Calculated properties

At the optB88-vdW level, V6MoW3 (Amm2) (remark: doubtful: it includes the strain energy of another functional's geometry) shows an energy of mixing from V3W2 and V3Mo2 in the I4/mmm structure of 0.862 meV/atom.